Computed values

- bare Cu(110), band of the rock of CH3 bonded to Si (the higher in wavenumber of 2 such; 3 modes per cell) at the reacting site after the step SiMe3(NMe2) → SiMe3* + NMe2*, 1.1 nm² cell: r2SCAN+rVV10 (remark: such values missed their lab check in r2SCAN+rVV10; the product may have lower forms) harmonic wavenumber of the band's lowest mode 819 cm-1, harmonic wavenumber of the band's highest mode 853 cm-1
- clean Ru(0001) surface, band of the symmetric Ru-C stretch of CH bonded to two C and Ru (2 modes per cell) at the reacting site after the step RuCp2 → Ru(C5H5)* + C5H5*, 1.0 nm² cell: r2SCAN+rVV10 (remark: such values missed their lab check in r2SCAN+rVV10; the product may have lower forms) harmonic wavenumber of the band's lowest mode 301 cm-1, harmonic wavenumber of the band's highest mode 309 cm-1